Computed values

* AlGaGeY<sub>2</sub> (Pmmn, orthorhombic): r2SCAN magnitude of e²qQ/h at the Ge site 18.0 MHz, position of the highest-frequency peak in the germanium NQR spectrum 2.95 MHz
* Cl<sub>8</sub>Cu<sub>3</sub>Pd (C2/m, monoclinic): r²SCAN+rVV10 shifted to the HSE06 gap static index of refraction (electronic only) 2.05, optical dielectric constant 4.19, RI at 589 nm 2.18, static electronic birefringence 0.539, Δn(589 nm) 0.712, photon energy at which the direct absorption coefficient reaches 1 μm⁻¹ 2.93 eV
* Sc<sub>3</sub>Sn<sub>2</sub>Zr (P-4m2, tetragonal): r2SCAN rigidity modulus 40.8 GPa, Young's modulus of elasticity 104 GPa, Poisson's ratio ν 0.28, calculated density 5.39 g/cm³, modulus of hydrostatic compression 77.2 GPa, universal anisotropy 0.77
* TiTaNi3 (C2/m): r2SCAN ħω_p 2.74 eV, √⟨v_F²⟩ 2.62 ×10⁵ m/s, figure of merit ρ<sub>0λ</sub> 20.1 ×10⁻¹⁶ Ω m², minimum plasma frequency 2.40 eV, largest principal plasma frequency 2.90 eV, ρλ along the most favorable axis 17.7 ×10⁻¹⁶ Ω m²
* Ag<sub>2</sub>SnTe<sub>3</sub> (Fdd2, orthorhombic): r²SCAN+rVV10 Ag 4d projected DOS at the Fermi level (states/eV per Ag atom) 0.003, Sn 5s projected DOS at the Fermi level (states/eV per Sn atom) 0.00, Sn 5p projected DOS at the Fermi level (states/eV per Sn atom) 0.001, Te 5s projected DOS at the Fermi level (states/eV per Te atom) 0.00, Te 5p projected DOS at the Fermi level (states/eV per Te atom) 0.008
* ILi (P6<sub>3</sub>/mmc, hexagonal): r²SCAN with spin–orbit coupling spin splitting ΔE<sub>VB</sub> 0.00 meV, VB spin-splitting coefficient α 0.00 eV Å, conduction-band spin splitting 0.00 meV, conduction band spin splitting parameter α<sub>c</sub> 0.00 eV Å
* juangodoyite C<sub>2</sub>CuNa<sub>2</sub>O<sub>6</sub>: r2SCAN electron density-of-states effective mass 12 m₀, electron effective density of states (Nc) at room temperature 9.9e+20 cm⁻³, energy distance to the next-lowest conduction band with the same spin orientation 0.00 eV, absolute energy difference between the majority- and minority-spin conduction band edges 3.02 eV, hole effective mass 3.4 m₀, DOS effective mass m*<sub>DOS</sub> (holes) 2.1 m₀
* Hf<sub>2</sub>Mg<sub>3</sub>N<sub>6</sub>Nb (C2/m, monoclinic): r2SCAN bulk modulus 205 GPa
* BeKTe<sub>3</sub>V (P2<sub>1</sub>/m, monoclinic): r²SCAN+rVV10 depth of the other spin channel's band edge below the valence band maximum 0.24 eV, absolute difference between majority- and minority-spin CBM energies 0.98 eV
* Bi<sub>6</sub>Ca<sub>5</sub>Sr (P2/m, monoclinic): r²SCAN+rVV10 Bi 6s orbital occupancy per atom 1.9, bismuth 6s band centre (filled states only, Fermi level at zero) -10.71 eV, Bi 6p orbital occupancy per atom 4.3, bismuth 6p band centre (filled states only, Fermi level at zero) -2.24 eV
* ordered CaMg<sub>0.5</sub>Zn<sub>3.5</sub> (P-4m2, tetragonal): r2SCAN maximum ρλ over the transport axes 12.5 ×10⁻¹⁶ Ω m²
* CsNa<sub>2</sub>S<sub>4</sub>Sb (I-42m, tetragonal): r²SCAN+rVV10 principal component of the electric field gradient at the sulfur site 19.3 ×10²¹ V/m², quadrupole asymmetry parameter for sulfur 0.09, magnitude of e²qQ/h at the S site 32.4 MHz, position of the highest-frequency peak in the sulfur NQR spectrum 16.2 MHz
* Ruddlesden-Popper Fe<sub>2</sub>O<sub>6</sub>Sr<sub>3</sub>: r²SCAN+U max. atomic-sphere spin moment m<sub>s</sub> 3.73 Bohr magnetons
* Cu<sub>2</sub>IrMg<sub>8</sub> (C2/m, monoclinic): r2SCAN bulk modulus 57 GPa
* Bi<sub>3</sub>Br<sub>3</sub>CaO<sub>4</sub> (I4mm, tetragonal): r²SCAN+rVV10 average volume of calcium atoms by Bader partitioning 12.6 Å3, average volume of bismuth atoms by Bader partitioning 19.7 Å3, average volume of oxygen atoms by Bader partitioning 12.9 Å3, average volume of bromine atoms by Bader partitioning 31.9 Å3
* BaF<sub>6</sub>O<sub>4</sub>Zr<sub>3</sub> (Fm-3m, cubic): r2SCAN bulk modulus 167 GPa
* Ag<sub>4</sub>GaIn<sub>2</sub> (P3m1, trigonal): r2SCAN interband ε<sub>2</sub> at 0.5 eV 123, interband ε<sub>2</sub> at 0.75 eV 75, interband ε<sub>2</sub> at 1 eV 47, interband ε<sub>2</sub> at 1.25 eV 35, interband ε<sub>2</sub> at 1.5 eV 24, interband ε<sub>2</sub> at 2 eV 15
* C7H5LaO7S (P-1): r²SCAN+rVV10 theoretical smallest direct band-gap energy E<sub>g</sub>,dir 3.42 eV
* C<sub>16</sub>H<sub>30</sub>N<sub>2</sub>NiO<sub>10</sub> (P-1, triclinic): r²SCAN+rVV10 principal component of the electric field gradient at the nitrogen site -8.60 ×10²¹ V/m², quadrupole asymmetry parameter for nitrogen 0.03, magnitude of e²qQ/h at the N site 4.25 MHz, position of the highest-frequency peak in the nitrogen NQR spectrum 3.22 MHz, principal component of the electric field gradient at the nickel site -5.53 ×10²¹ V/m², quadrupole asymmetry parameter for nickel 0.31
* Br<sub>6</sub>CoNi<sub>2</sub> (C2/m, monoclinic): r²SCAN+U+rVV10 nearest-neighbour Ni–Br distance 2.55 Å, nearest-neighbour Co–Br distance 2.58 Å
* BiAs2S4 (P1): r²SCAN shifted to the HSE06 gap with spin–orbit coupling 589 nm refractive index along an indicatrix axis inclined at 37° to b 3.58, n (λ = 589 nm, E at 13° to a) 3.96, refractive index at 589 nm at 27° to the c axis 3.99
* Rb2Se2 (P-62m): r²SCAN+rVV10 rigidity modulus 7.7 GPa, Young's modulus of elasticity 20.0 GPa, Poisson's ratio ν 0.30, calculated density 3.58 g/cm³, modulus of hydrostatic compression 16.3 GPa, universal anisotropy 0.48
* CaIrO<sub>3</sub> (R-3, rhombohedral): r2SCAN average volume of calcium atoms by Bader partitioning 11.8 Å3, average volume of iridium atoms by Bader partitioning 12.9 Å3, average volume of oxygen atoms by Bader partitioning 12.8 Å3
* Cu<sub>3</sub>Ge<sub>2</sub>Sc<sub>3</sub>Si (P-62m, hexagonal): r2SCAN real part of the relative permittivity at 633 nm 6.6, absorptive part ε<sub>2</sub> of the complex permittivity for 633 nm light 19